Computed values

## step RhF₆* + Si* → RhF₅* + SiF* on Rh(111) with a preadsorbed Si coverage of 9.9 nm⁻², supercell area of 1.01 nm²
r2SCAN+rVV10//rev-vdW-DF2 results
remark: the same calculation in rev-vdW-DF2 missed its lab check on clean surfaces' barriers; an adsorbed state may be short-lived; it may split as it lands; the surface itself rearranges; only an estimate, as no saddle converged; the slab's lower magnetic state isn't used
E_TS − E_IS, with the reactants adsorbed separately as the initial state: 0.55 eV

## reaction Ru(C2H5)Cp(CO)2* → Ru(C2H5)(CO)2* + (Cp)* on Ru(0001) precovered with 1.9 (Cp) per nm², supercell area of 1.59 nm²
harmonic transition-state theory on RPBE//rev-vdW-DF2 results
remark: DFT didn't follow the whole path; may be too fast, as any rise to the separated fragments isn't counted
log₁₀ of the reaction probability per gas-surface collision at 300 °C, without blocking by the layer: -18.8

## Ti₃AlC(001)/a-HfO₂/Ti₃AlC(001) MIM structure, added O atom (bonded to 1 Al at 1.82 Å and 2 Hf at 2.00 to 2.13 Å; 1.8 Å into the amorphous HfO2 from the electrode's outer plane) at interstitial O (1.8 Å into the amorphous HfO2 from the electrode's outer plane) in a stack
PBEsol ΔSCF on r2SCAN geometries results
remark: atoms' shifts narrowly missed their lab check; one small model of the interface; the stack's own moments are left out; the oxide's binding energies are probably too high
Fermi-level-referenced O 1s binding energy (calibrated with one measured line): 531.06 eV

## rutile tin(IV) oxide in No. 136, defect pair of Nb at the Sn position and Zn at the Sn position (Nb_Sn–Zn_Sn), ground-state configuration in each charge state
HSE06 results
remark: the supercell may bias an open shell's anisotropy; not checked against measurements
ΔE^f (q = 0, hydrostatic, ΔV/V_0 = -1.5%): 4 meV
ΔE^f (q = 0, hydrostatic, ΔV/V_0 = +1.5%): -12 meV
E_form(ε_biax = -2%) − E_form(ε_biax = 0), (001) plane, q = 0: 60 meV
E_form(ε_biax = +2%) − E_form(ε_biax = 0), (001) plane, q = 0: -94 meV
E_form(ε = -1%) − E_form(ε = 0), uniaxial σ ∥ [100], q = 0, lowest-energy orientation: 6 meV
E_form(ε = +1%) − E_form(ε = 0), uniaxial σ ∥ [100], q = 0, lowest-energy orientation: -9 meV

## amorphous SiO_x network with stoichiometry x = 1.75 (represented by Si₄₀O₇₀), one He atom, at one cell's bottleneck, in a ring of 8 Si and 7 O atoms, centred 2.25 Å from the nearest atom of the undisturbed glass, closest contact He to O 2.35 Å, at the transition state
r2SCAN+rVV10 results
remark: the glass is a bond-switching model
ω_harm of the guest (highest mode, fixed host): 390 1/cm
2nd largest harmonic wavenumber of the guest species with the host immobilized: 350 1/cm

## tetragonal Nb₄N₃ in No. 139, Mg diffusing by the vacancy mechanism, Nb-site substitutional–vacancy pair, vacancy also on the Nb site
r2SCAN results
remark: not checked against measurements
solute–vacancy binding energy (positive = attractive): 0.14 eV

## hydroxylated monoclinic HfO2(-111), with 2.3 terminal OH and 2.3 bridging OH per nm², O atom (in C2H6GaO; bonded to H and Ga, and to Hf of the surface) of the adsorbed product of the step O-GaEt2* + H2O → O-GaEt(OH)* + C2H6 (earlier: GaEt3 binds at O-H and loses Et as C2H6), coverage 0.76 per nm²
r2SCAN on r2SCAN+rVV10 geometries results
remark: the product may have lower forms
Bader charge on O in the ground state: -1.31 e
QTAIM charge of O in the presence of the core hole, including the hole's charge: -0.85 e
number of electrons gained by the adsorbate on core-hole formation from Bader analysis, which overestimates the charge transfer: 0.22

## hexagonal indium mononitride, As at the N position (As_N), neutral point defects, number density 1·10²⁰ cm⁻³
HSE06 (partly with r2SCAN force constants) + T-matrix and Boltzmann transport results
remark: the same calculation in r2SCAN missed its lab check
κ_L (⊥ c, 300 K): 61.8 W/m·K
c-axis lattice thermal conductivity κ_L at 300 K: 65.5 W/m·K

## HfSiO4 in I41/amd, Sb on Hf's site, net spin 1 μB at charge 0 and 0 μB at charge -1
r2SCAN + one-dimensional multiphonon theory with HSE06 coupling results
remark: one charge is never the lowest (negative U); other routes probably dominate; such values missed their lab check badly, and real capture can be far faster
direct multiphonon-emission cross section for valence-band hole capture at 300 K, q = -1: 4.8e-22 cm²

## gas-phase dissociative electron attachment e⁻ + Te(NEtMe)2 → Te(NEtMe) + NEtMe⁻
B2GP-PLYP-D3(BJ)//ωB97X-D3(BJ) results
remark: not checked against measurements
minimum energy thermochemically required for the reaction at 0 K: 1.15 eV

## gaseous AsClBr2, name: dibromochloroarsine
binary-encounter-Bethe (BEB) theory on G0W0 levels//ωB97X-D3(BJ) results
remark: not checked against measurements
rate coefficient for ionization by electron impact (Maxwell–Boltzmann distribution, k_BT_e = 2 eV): 4.6e-16 m³/s
rate coefficient for ionization by electron impact (Maxwell–Boltzmann distribution, k_BT_e = 3 eV): 3.9e-15 m³/s
rate coefficient for ionization by electron impact (Maxwell–Boltzmann distribution, k_BT_e = 5 eV): 2.5e-14 m³/s
rate coefficient for ionization by electron impact (Maxwell–Boltzmann distribution, k_BT_e = 10 eV): 1.2e-13 m³/s

## diamond-cubic germanium in No. 227, In-vacancy complex (In_Ge–Vac_Ge), ground-state configuration in each charge state
DD-r2SCAN results
relaxation volume (charge state -2, electron reservoir at the VBM): -14.1 Å³
charge-state -2 relaxation volume, Fermi level pinned to the conduction band edge: -29.6 Å³
minimum dE_f/dε over defect orientations for biaxial tensile strain in the (001) plane, q = -2, E_F at the VBM: 64 meV/%
upper bound over defect orientations of the formation energy change per unit tensile biaxial strain in the (001) plane, charge -2, Fermi level at VBM: 95 meV/%
minimum ∂E_form/∂ε over orientations, uniaxial tension along [110] with lateral relaxation, charge state -2, Fermi level at E_v: -51 meV/%
max ∂E_form/∂ε for [110] uniaxial stress, tension positive, maximum taken over orientations, charge state q = -2, ε_F = VBM: 114 meV/%